Simulation summary

optB88-vdW//rev-vdW-DF2 gives the reaction Mo(PF3)6(g) + 18 H2(g) → Mo(s) + 6 PH3(g) + 18 HF(g) (remark: this method missed its lab check, putting depositions too far uphill) an electronic energy of reaction of 12.40 eV, a free energy change of the reaction at 200 °C, 1 bar of each gas of 8.02 eV, a free energy change of the reaction at 300 °C, 1 bar of each gas of 6.87 eV and a free energy change of the reaction at 400 °C, 1 bar of each gas of 5.77 eV.